Computed values

Calculations on alpha-Y2Si2O7 in P-1 (at 600 K) with r2SCAN yield a cubic forces at classical thermal displacements percent of harmonic of 19, a four phonon percent of heat carrying phonons scattering of 18 and a tunnelling percent of conductivity of 54.
With r²SCAN with spin–orbit coupling, we obtain for electrons as charge carriers in hafnium titanium oxide (Hf2TiO6) in P42/mnm, No. 136 a Seebeck coefficient at 900 K (doping 1e+18 per cm³) of -878 μV/K, a Seebeck coefficient at 900 K (doping 1e+19 per cm³) of -679 μV/K, a Seebeck coefficient at 900 K (doping 1e+20 per cm³) of -481 μV/K and a Seebeck coefficient at 900 K (doping 1e+21 per cm³) of -281 μV/K.
Calculations on the La-Rh compound LaRh3 in R-3m, No. 166 with r2SCAN yield a mean on site force constant (La) of 82 N/m and a mean on site force constant (Rh) of 137 N/m.
Calculations on electrons as charge carriers in MgMoO4·H2O in P-1, No. 2 with r²SCAN with spin–orbit coupling (remark: The electrons are so heavy that they may hop rather than move in bands, which the calculation assumes) yield a Seebeck coefficient at 600 K (doping 1e+18 per cm³) of -788 μV/K, a Seebeck coefficient at 600 K (doping 1e+19 per cm³) of -589 μV/K, a Seebeck coefficient at 600 K (doping 1e+20 per cm³) of -391 μV/K and a Seebeck coefficient at 600 K (doping 1e+21 per cm³) of -197 μV/K.
Calculations on 3R-MoTe2 in R3m with r2SCAN yield a Frohlich coupling (hole) of 0.10 and a Frohlich coupling (electron) of 0.065.
Calculations on beta-CuB4O7 (at 300 K) with r2SCAN yield a lattice thermal conductivity within one 100 nm grain (a) of 12 W/(m K), a lattice thermal conductivity within one 100 nm grain (b) of 11 W/(m K) and a lattice thermal conductivity within one 100 nm grain (c) of 19 W/(m K).
With r²SCAN+rVV10, we obtain for potassium cerium yttrium selenide (K3CeY2Se6) in C2/m, No. 12 (at 300 K) a frequency below which heat is carried in 100 nm grains (50%) of 71 cm-1 and a frequency below which heat is carried in 100 nm grains (90%) of 136 cm-1.
Calculations on ScAgSn in P-62m with HSE06 with spin–orbit coupling yield a undoped Seebeck coefficient with scattering by density of states (300 K) of -14 μV/K, a undoped Seebeck coefficient with scattering by density of states (600 K) of -11 μV/K and a undoped Seebeck coefficient with scattering by density of states (900 K) of 2 μV/K.
With HSE06 with spin–orbit coupling, we obtain for p-type carriers in strontium aluminum germanide (Sr3Al2Ge4) in C2/m, No. 12 a Seebeck coefficient at 900 K (doping 1e+18 per cm³) of -15 μV/K, a Seebeck coefficient at 900 K (doping 1e+19 per cm³) of -1 μV/K, a Seebeck coefficient at 900 K (doping 1e+20 per cm³) of 91 μV/K and a Seebeck coefficient at 900 K (doping 1e+21 per cm³) of 75 μV/K.
With r2SCAN, we obtain for BaSn in Cmcm a rms displacement along one axis at 298 K (Ba) of 0.115 Å and a rms displacement along one axis at 298 K (Sn) of 0.113 Å.
Calculations on Hf5Ge4 in Pnma with r2SCAN yield a rms displacement along one axis at 298 K (Hf) of 0.066 Å and a rms displacement along one axis at 298 K (Ge) of 0.070 Å.
Calculations on rock-salt SrPo with r²SCAN+rVV10 yield a highest phonon frequency of 144 cm-1, a highest longitudinal phonon frequency at gamma of 144 cm-1, a mean phonon frequency of 84 cm-1, a Debye temperature of the mean phonon frequency of 161 K, a widest phonon gap of 12 cm-1 and a zero point energy of 15.6 meV/atom.